Q: What does ωB97M-V//ωB97X-D3(BJ) give for the gas-phase dissociative electron attachment e⁻ + GeMe3(tBu) → GeMe2(tBu) + CH3⁻ (remark: not checked against measurements)?
A: The thermochemical threshold Eth(0 K) is 3.39 eV.